low-density amorphous InGaZnO4 (4.75 g/cm³), In atom (bonded to 5 O; 2.99 Å from the defect) at interstitial H (charge -1; as H on metal; nearest metals In at 1.7 Å, In at 3.0 Å, Ga at 3.2 Å, In at 3.3 Å and Zn at 3.6 Å) / r²SCAN (remark: not checked against measurements; a learned potential made the glass; usually not the lowest form at this charge; without the cell's charged background, about 0.2 eV higher per unit of positive charge; with the core hole its sign may differ) / initial-state In 1s core-level binding energy shift relative to the In average in the defect-free film -0.07 eV / In 1s binding energy shift in the initial-state approximation, relative to the same atom without the defect -0.16 eV